Simulation summary

When formation of a rearranged CF3CH2⁺ ion via e⁻ + CF3CH2I → CF3CH2⁺ + I + 2e⁻ in the gas phase (parent molecule: 1,1,1-trifluoro-2-iodoethane) is calculated with ωB97M-V//ωB97X-D3(BJ), the thermochemical reaction threshold ΔE(0 K) is 11.14 eV.
When HfCl4 adsorbed on a full inhibitor layer of aniline (bound by aniline + OH* → C6H6N* + H2O; 3.8 per nm²) on amorphous RuO2 film on Ru(0001) bearing 3.8 OH/nm² (model of the native oxide on Ru) (surface cell area 1.57 nm²) is calculated with optB88-vdW//r2SCAN+rVV10 (remark: not checked against measurements; its electronic state is in doubt; one patch of a glass that a learned potential made), the E_ads of the molecule (negative = bound) is -0.57 eV.
We ran B3LYP-D4/C-PCM with no outer waters on [Ru(HO2)2(H2O)4]+ (solvent: water) (octahedral, doublet, ligand bound by 2 O, protonated at O ×2; ligand, in any protonation state: peroxide) and found that its highest harmonic vibrational frequency is 3807 cm⁻¹.
We ran r2SCAN (VASP) on interstitial iron at an extrinsic stacking fault (ESF) on the (111) plane of germanium (Ge) in #227 (net charge 0 e) and found that its Fe Bader charge (most energetically favorable site at or next to the fault plane) is 0.2 e, its minimum Fe–Ge separation for the most stable site at or adjacent to the fault is 2.288 angstrom, its Bader charge on Fe in the bulk-like region far from the fault is 0.3 e, its shortest Fe–Ge bond length far from the fault is 2.484 angstrom and its ΔV_rel at a site remote from the fault plane is 5.2 Å3.
We ran r2SCAN+rVV10 on the reaction Hf(NMe2)4 → Hf(NMe2)3* + NMe2* (Hf(NMe2)4 = tetrakis(dimethylamido)hafnium) at a full inhibitor layer of aniline (bound by aniline → C6H6N* + ½ H2; 2.0 per nm²) on bare Co(0001) (1.47 nm² cell) (remark: the inhibitors move aside, over an unknown barrier) and found that its QTAIM charge of the reacting Co atom at the transition state is 0.12 e, its QTAIM charge of the reacting Hf atom at the transition state is 2.44 e and its QTAIM charge of the reacting N atom at the transition state is -1.17 e.
We ran r2SCAN ΔSCF on r2SCAN+rVV10 geometries on a C atom (bonded to 3 H and S) of intact adsorbed MeSH on bare (110)-oriented molybdenum surface (surface coverage 0.89 nm⁻²) (remark: its lab check passed, but had no case like this; at best metastable, as a reacted form is lower) and found that its BE(C 1s) relative to the Fermi edge with single-line experimental calibration is 285.09 eV.
When a single Zn_Si defect 5.1 Å beneath the Si-terminated PtSi(011) surface (lattice parameters b < a < c) is calculated with rev-vdW-DF2, the height h of Zn above the top atoms of the bare surface is -5.10 angstrom, the Zn offset from the lattice site is 0.06 angstrom, the distance between Zn and the closest Pt atom is 2.55 angstrom, the distance between Zn and the closest Si atom is 2.86 angstrom, the AIM atomic charge q_Zn is 0.50 e and the maximum atomic displacement d_max in the host is 0.14 angstrom.
When Hf-substituted wurtzite GaN (cation-site fraction 12.5%) with compensating cation vacancies (cation-site fraction 4.17%) (unstressed, disorder represented by a single Ga40Hf6N48 quasirandom cell) is calculated with DFT (LDA) (remark: not checked against measurements), the a lattice parameter is 3.211 angstrom and the lattice constant c is 5.118 angstrom.
We ran transition-state theory on r2SCAN+rVV10 on bis(cyclopentadienyl)ruthenium adsorbed on Si(100)-(2×1), with one H on each dimer atom (1.18 nm² cell) (remark: not checked against measurements) and found that its Arrhenius activation energy Ea,des for desorption of the intact molecule, T = 250 °C is 0.45 eV, its log10 of the prefactor of molecular desorption in s⁻¹ at 250 °C is 16.3, its log10 of the molecular desorption rate constant in s⁻¹ at 150 °C is 10.9, its log10 of the molecular desorption rate constant in s⁻¹ at 250 °C is 11.9, its log10 of the molecular desorption rate constant in s⁻¹ at 350 °C is 12.6 and its log10 of the molecular desorption rate constant in s⁻¹ at 450 °C is 13.1.
We ran PBE0-D3(BJ)//ωB97X-D3(BJ) on dissociative electron attachment to gas-phase SiHCl3 yielding Cl⁻ and SiHCl2 (remark: not checked against measurements) and found that its thermochemical reaction threshold ΔE(0 K) is 1.09 eV.
We ran binary-encounter-Bethe (BEB) theory on Hartree-Fock orbitals with an ωB97M-V threshold on gaseous BCl2(SMe) (name: dichloro(methanethiolato)borane) (remark: not checked against measurements) and found that its electron collisional ionisation rate coefficient in a Maxwellian plasma with kT_e = 2 eV is 2.7e-16 m³/s, its electron collisional ionisation rate coefficient in a Maxwellian plasma with kT_e = 3 eV is 2.5e-15 m³/s, its electron collisional ionisation rate coefficient in a Maxwellian plasma with kT_e = 5 eV is 1.7e-14 m³/s and its electron collisional ionisation rate coefficient in a Maxwellian plasma with kT_e = 10 eV is 9.4e-14 m³/s.
We ran r2SCAN+rVV10 on polar orthorhombic (Pca21) Hf0.5Zr0.5O2 with Ga on 6.25% of the cation sites and compensating vacancies on 1.56% of the O sites (film orientation (001), -3% biaxial strain, Hf15Zr15Ga2O63 simulation cell, one quasi-random structure) (remark: not checked against measurements) and found that its a lattice parameter is 5.086 angstrom, its b-axis lattice parameter is 4.876 angstrom and its lattice constant c is 5.160 angstrom.
We ran DFT-HSE06 on a Si dangling bond back-bonded to three Si atoms near the interface of a Si(001)/SiO2/Hf0.5Zr0.5O2 stack (0.6 Å deep in Si, interface 1, top SiO2/Si(001) interface) (remark: one site in one model; this method failed its lab check) and found that its thermodynamic transition level ε(0/-1) relative to the Si valence band maximum is 0.82 eV, its (0/-1) charge transition level below the CBM of Si is 0.31 eV, its Et − Ev (0/-1), a-SiO2 is 4.79 eV, its EC − Et (0/-1, a-SiO2) is 2.69 eV, its Et − Ev (0/-1), a-Hf0.5Zr0.5O2 is 3.92 eV and its EC − Et (0/-1, a-Hf0.5Zr0.5O2) is 1.39 eV.
We ran DFT-r2SCAN on a Zn atom (bonded to 4 O; 3.28 Å from the defect) at an O vacancy holding one H (charge -1; as H on metal; the missing O was bonded to 2 In and 1 Ga; nearest metals Ga at 1.6 Å, In at 1.9 Å, In at 2.3 Å, In at 3.2 Å and Zn at 3.3 Å) in non-crystalline In–Ga–Zn oxide with [In]:[Ga]:[Zn] = 1:2:1 (remark: such values missed their lab check; a learned potential made the glass; metals trap two of the electrons, and in HSE06 such forms are almost never as stable as charge +1) and found that its ⁶⁷Zn quadrupole coupling constant (C_Q) is -22.5 MHz and its quadrupole asymmetry parameter η is 0.21.
When the fcc Rh(111) / 7.1 S atoms per nm² / fcc Rh(111) junction (listed from the bottom up, close-packed rows parallel, the two leads twinned) is calculated with r2SCAN + Landauer transport (remark: this method missed its lab check on sharp joins of pure metals; an idealized interface; it has moments that may be an artifact), the area-specific resistance is 0.653 fΩ m², the average reflection probability R is 58.6 % and the Landauer–Büttiker conductance per unit area is 0.8985 ×10¹⁵ S/m².
We ran PBE0-D3(BJ) on r2SCAN+rVV10 geometries on the reaction Si-Si + HF → Si-F + H-Si of one molecule with one Si-Si bond in amorphous SiOₓ with x = 1.5 (modelled as Si44O66) (at one 2.33 Å bond picked as typical, with the attacked Si bonded to 1 O and 3 Si, and the leaving Si to 3 O and 1 Si at angles of 105°, 110° and 115° to the bond) (remark: the same calculation in r2SCAN+rVV10 missed its lab check on reaction energies; the glass is a bond-switching model) and found that its reaction energy ΔE referenced to the isolated molecule and the bare glass, negative if favorable is -0.55 eV.